Simulation summary

crystal  system  functional  remark  result
surface reaction CH$_2$C(CH)CH$_2$_ads → CH$_2$CCH_ads + CH$_2$_ads at the Hf/N-terminated (100) surface of HfN  -  harmonic transition-state theory on r²SCAN+rVV10//rev-vdW-DF2  the same calculation in rev-vdW-DF2 missed its lab check on barriers  decadic logarithm of the forward rate coefficient in s⁻¹ at 200 °C -4.5; decadic logarithm of the forward rate coefficient in s⁻¹ at 300 °C -1.3; decadic logarithm of the forward rate coefficient in s⁻¹ at 400 °C 0.9; log10(k$_{rev}$/s⁻¹) at 300 °C, per site at unit coverages 3.8
bond-breaking step MoO$_2$Br$_2$* → MoO$_2$Br* + bromine adatom on molybdenum (321) with a preadsorbed CH$_3$ density of 7.2 nm⁻²  periodic surface cell of 1.11 square nanometres  harmonic transition-state theory on optB88-vdW//rev-vdW-DF2  the same calculation in rev-vdW-DF2 missed its lab check on clean surfaces' barriers; the layer rearranges into a higher form than its reference, and a lower one may exist; the search may have missed a lower arrangement of the layer; may be too fast, as any rise to the separated fragments isn't counted; further bonds break past the saddle  decadic logarithm of the forward rate coefficient in s⁻¹ at 200 °C 6.0; decadic logarithm of the forward rate coefficient in s⁻¹ at 300 °C 7.2; decadic logarithm of the forward rate coefficient in s⁻¹ at 400 °C 8.1; log10 of the reactive sticking coefficient at 300 °C, neglecting site blocking by the layer 0.0
the reaction (Cp)* → cyclo[CCHCHCHCH]* + H* on Si-terminated HfSi(210) (axes b < c < a)  -  harmonic transition-state theory on RPBE//rev-vdW-DF2  -  decadic logarithm of the forward rate coefficient in s⁻¹ at 200 °C -3.5; decadic logarithm of the forward rate coefficient in s⁻¹ at 300 °C -0.7; decadic logarithm of the forward rate coefficient in s⁻¹ at 400 °C 1.3; log10(k$_{rev}$/s⁻¹) at 300 °C, per site at unit coverages 2.0
C–N bond scission in CN* to give C* + N* on Ir(111) at a precoverage of 5.8 N nm⁻²  periodic surface cell of 1.03 square nanometres  harmonic transition-state theory on optB88-vdW//rev-vdW-DF2  the same calculation in rev-vdW-DF2 missed its lab check on clean surfaces' barriers; the barrier may be too high, as the path starts above the reactants' lowest state  decadic logarithm of the forward rate coefficient in s⁻¹ at 200 °C -18.0; decadic logarithm of the forward rate coefficient in s⁻¹ at 300 °C -12.8; decadic logarithm of the forward rate coefficient in s⁻¹ at 400 °C -9.1; log10(k$_{rev}$/s⁻¹) at 300 °C, per site at unit coverages 0.3
the reaction Cu(hfac)(cod)* → Cu(cod)* + hfac* on Al-terminated θ-CuAl2(001) precovered with 13.7 H per nm²  1.83 nm² cell, cod: 1,5-cyclooctadiene, hfac: hexafluoroacetylacetonate  harmonic transition-state theory on optB88-vdW//rev-vdW-DF2  the same calculation in rev-vdW-DF2 missed its lab check on clean surfaces' barriers; the surface itself rearranges; the layer rearranges into a higher form than its reference, and a lower one may exist; an adsorbed state may be short-lived; it may split as it lands; the barrier may be too high, as the path starts above the reactants' lowest state; the saddle has no imaginary mode on a rigid slab; may include a further rebuilding of the surface; may be too fast, as any rise to the separated fragments isn't counted  decadic logarithm of the forward rate coefficient in s⁻¹ at 200 °C 5.6; decadic logarithm of the forward rate coefficient in s⁻¹ at 300 °C 6.8; decadic logarithm of the forward rate coefficient in s⁻¹ at 400 °C 7.6
reaction Ru(CH2CHCHCH2)(PhEt)* → Ru(PhEt)* + CH2CHCHCH2* on Ru(0001) precovered with 7.5 O per nm²  1.59 nm² cell, PhEt: ethylbenzene  harmonic transition-state theory on rev-vdW-DF2  this method missed its lab check on clean surfaces' barriers; an adsorbate's ring lies on the surface, and has nearly left its metal; an adsorbed state may be short-lived; the barrier may be far too high, as the path may not begin at the reactant's lowest pose; DFT didn't follow the whole path; the saddle is mainly another motion than the bond's breaking; may be too fast, as any rise to the separated fragments isn't counted  decadic logarithm of the forward rate coefficient in s⁻¹ at 200 °C -9.8; decadic logarithm of the forward rate coefficient in s⁻¹ at 300 °C -5.4; decadic logarithm of the forward rate coefficient in s⁻¹ at 400 °C -2.3
the reaction Al(CH3)* → Al* + CH3* on Al/Ru-terminated RuAl(110)  -  harmonic transition-state theory on optB88-vdW//rev-vdW-DF2  the same calculation in rev-vdW-DF2 missed its lab check on barriers  decadic logarithm of the forward rate coefficient in s⁻¹ at 200 °C 2.0; decadic logarithm of the forward rate coefficient in s⁻¹ at 300 °C 3.7; decadic logarithm of the forward rate coefficient in s⁻¹ at 400 °C 4.9; log10(k$_{rev}$/s⁻¹) at 300 °C, per site at unit coverages 8.5
dissociation step AlH$_3$(N(CH$_3$)$_3$)(ad) → AlH$_3$(ad) + N(CH$_3$)$_3$(ad) on the Pt(111) slab  -  harmonic transition-state theory on optB88-vdW//rev-vdW-DF2  the same calculation in rev-vdW-DF2 missed its lab check on barriers; the path may rise further; it probably has a faster way to split; only an estimate, as no saddle converged; further bonds break past the saddle  decadic logarithm of the forward rate coefficient in s⁻¹ at 200 °C 8.7; decadic logarithm of the forward rate coefficient in s⁻¹ at 300 °C 9.3; decadic logarithm of the forward rate coefficient in s⁻¹ at 400 °C 9.8; log10(k$_{rev}$/s⁻¹) at 300 °C, per site at unit coverages -12.7; log10 of the reactive sticking coefficient at 300 °C -1.1
reaction Ni(CH2CHCH2)(Cp)* → Ni(CH2CHCH)(Cp)* + H* on Ni/Si-terminated NiSi(111) precovered with 4.3 I per nm²  periodic surface cell of 1.16 square nanometres  harmonic transition-state theory on r²SCAN+rVV10//rev-vdW-DF2  the same calculation in rev-vdW-DF2 missed its lab check on clean surfaces' barriers; the layer rearranges into a higher form than its reference, and a lower one may exist; may be too fast, as any rise to the separated fragments isn't counted  decadic logarithm of the forward rate coefficient in s⁻¹ at 200 °C 3.5; decadic logarithm of the forward rate coefficient in s⁻¹ at 300 °C 5.3; decadic logarithm of the forward rate coefficient in s⁻¹ at 400 °C 6.6
reaction SiHCl3* → SiHCl2* + Cl* on Si-terminated tetragonal MoSi2(112) precovered with 3.6 (Cp) per nm²  periodic surface cell of 1.65 square nanometres  harmonic transition-state theory on RPBE//rev-vdW-DF2  the barrier may be too high, as the path starts above the reactants' lowest state; the layer rearranges into a higher form than its reference, and a lower one may exist; the search may have missed a lower arrangement of the layer; DFT didn't follow the whole path; the reactant is unbound in this method, so this means little  decadic logarithm of the forward rate coefficient in s⁻¹ at 200 °C -20.6; decadic logarithm of the forward rate coefficient in s⁻¹ at 300 °C -15.0; decadic logarithm of the forward rate coefficient in s⁻¹ at 400 °C -11.0
reaction Ti(N(CH3)2)2Cl2* → Ti(N(CH3)2)2Cl* + Cl* on Al-terminated γ-TiAl(110) precovered with 6.6 H per nm²  periodic surface cell of 1.37 square nanometres  harmonic transition-state theory on r²SCAN+rVV10//rev-vdW-DF2  the same calculation in rev-vdW-DF2 missed its lab check on clean surfaces' barriers; the energy of spin polarization is rev-vdW-DF2's; the layer rearranges into a lower form than its reference; counts from the reactant's rearranged layer; the slab's lower magnetic state isn't used; may be too fast, as any rise to the separated fragments isn't counted  decadic logarithm of the forward rate coefficient in s⁻¹ at 200 °C 6.5; decadic logarithm of the forward rate coefficient in s⁻¹ at 300 °C 7.7; decadic logarithm of the forward rate coefficient in s⁻¹ at 400 °C 8.6
reaction CoCp(CO)2* → Co(CO)2* + (Cp)* on Co/Si-terminated CoSi(100) precovered with 5.1 CH3 per nm²  periodic surface cell of 1.56 square nanometres  harmonic transition-state theory on rev-vdW-DF2  this method missed its lab check on clean surfaces' barriers; DFT didn't follow the whole path; may be too fast, as any rise to the separated fragments isn't counted  decadic logarithm of the forward rate coefficient in s⁻¹ at 200 °C 1.4; decadic logarithm of the forward rate coefficient in s⁻¹ at 300 °C 3.6; decadic logarithm of the forward rate coefficient in s⁻¹ at 400 °C 5.1; log10 of the reactive sticking coefficient at 300 °C, neglecting site blocking by the layer -0.6
reaction CH$_3$Cl* → CH$_3$* + Cl* on Al-terminated D023-ZrAl$_3$(110)  -  harmonic transition-state theory on optB88-vdW//rev-vdW-DF2  the same calculation in rev-vdW-DF2 missed its lab check on barriers  decadic logarithm of the forward rate coefficient in s⁻¹ at 200 °C 10.0; decadic logarithm of the forward rate coefficient in s⁻¹ at 300 °C 10.6; decadic logarithm of the forward rate coefficient in s⁻¹ at 400 °C 11.0; log10(k$_{rev}$/s⁻¹) at 300 °C, per site at unit coverages -7.6; log10 of the reactive sticking coefficient at 300 °C -0.8
dissociation of adsorbed HCHO into adsorbed CH$_2$ and O on Rh(111) at an EtCp precoverage of 1.9 nm⁻²  periodic surface cell of 1.57 square nanometres  harmonic transition-state theory on rev-vdW-DF2  this method missed its lab check on clean surfaces' barriers  decadic logarithm of the forward rate coefficient in s⁻¹ at 200 °C 2.4; decadic logarithm of the forward rate coefficient in s⁻¹ at 300 °C 4.3; decadic logarithm of the forward rate coefficient in s⁻¹ at 400 °C 5.6; log10(k$_{rev}$/s⁻¹) at 300 °C, per site at unit coverages 1.8
adsorbed CH$_3$I → adsorbed CH$_3$ + adsorbed I on η2-CuAl(001) with Al/Cu termination, lattice axes labelled so that b < c < a  -  harmonic transition-state theory on RPBE//rev-vdW-DF2  -  decadic logarithm of the forward rate coefficient in s⁻¹ at 200 °C 6.3; decadic logarithm of the forward rate coefficient in s⁻¹ at 300 °C 7.3; decadic logarithm of the forward rate coefficient in s⁻¹ at 400 °C 8.0; log10(k$_{rev}$/s⁻¹) at 300 °C, per site at unit coverages -9.3; log10 of the reactive sticking coefficient at 300 °C -7.1
Al(CH3)Cl2(a) → AlCl2(a) + CH3(a) at the Al-terminated NiAl(100) surface  -  harmonic transition-state theory on optB88-vdW//rev-vdW-DF2  the same calculation in rev-vdW-DF2 missed its lab check on barriers  decadic logarithm of the forward rate coefficient in s⁻¹ at 200 °C 5.7; decadic logarithm of the forward rate coefficient in s⁻¹ at 300 °C 6.9; decadic logarithm of the forward rate coefficient in s⁻¹ at 400 °C 7.7; log10(k$_{rev}$/s⁻¹) at 300 °C, per site at unit coverages 7.5; log10 of the reactive sticking coefficient at 300 °C 0.0
Pt(CH$_3$)$_2$(CO)$_2$* scission to Pt(CH$_2$)(CH$_3$)(CO)$_2$* + H* on Si-terminated PtSi (011) (axis convention b < a < c) precovered by 5.7 I nm⁻²  periodic surface cell of 1.58 square nanometres  harmonic transition-state theory on r²SCAN+rVV10//rev-vdW-DF2  the same calculation in rev-vdW-DF2 missed its lab check on clean surfaces' barriers; the surface itself rearranges; may be too fast, as any rise to the separated fragments isn't counted  decadic logarithm of the forward rate coefficient in s⁻¹ at 200 °C -13.4; decadic logarithm of the forward rate coefficient in s⁻¹ at 300 °C -9.0; decadic logarithm of the forward rate coefficient in s⁻¹ at 400 °C -5.9; log10 of the reactive sticking coefficient at 300 °C, neglecting site blocking by the layer -21.9
reaction SiH$_3$CH$_3$* → CH$_3$* + SiH$_3$* on Si-terminated CoSi$_2$(111) precovered with 1.8 PF$_3$ per nm²  periodic surface cell of 1.12 square nanometres  harmonic transition-state theory on r²SCAN+rVV10//rev-vdW-DF2  the same calculation in rev-vdW-DF2 missed its lab check on clean surfaces' barriers  decadic logarithm of the forward rate coefficient in s⁻¹ at 200 °C -5.5; decadic logarithm of the forward rate coefficient in s⁻¹ at 300 °C -2.5; decadic logarithm of the forward rate coefficient in s⁻¹ at 400 °C -0.4; log10(k$_{rev}$/s⁻¹) at 300 °C, per site at unit coverages -8.5; log10 of the reactive sticking coefficient at 300 °C, neglecting site blocking by the layer -14.7
the reaction RhCl3* → RhCl2* + Cl* on Si-terminated MnP-type RhSi(011) (axes b < a < c) precovered with 7.6 Cl per nm²  1.58 nm² cell  harmonic transition-state theory on r²SCAN+rVV10//rev-vdW-DF2  the same calculation in rev-vdW-DF2 missed its lab check on clean surfaces' barriers; the layer rearranges into a higher form than its reference, and a lower one may exist; an adsorbed state may be short-lived; may be too fast, as any rise to the separated fragments isn't counted  decadic logarithm of the forward rate coefficient in s⁻¹ at 200 °C 10.7; decadic logarithm of the forward rate coefficient in s⁻¹ at 300 °C 11.1; decadic logarithm of the forward rate coefficient in s⁻¹ at 400 °C 11.3